Calculated properties

copper rhenium cobalt silicide CuRe₂Co₃Si₃ (space group Amm2) / DFT (PBEsol) (remark: doubtful: the cell and its end members may not have kept one structure) / mixing enthalpy with respect to P6̄2m ReCoSi and P6̄2m CuCoSi: 80.74 meV atom⁻¹